compound  symmetry  functional  theoretical band-gap energy [eV]
MgO<sub>6</sub>V<sub>2</sub>Zn  Amm2  TM  1.50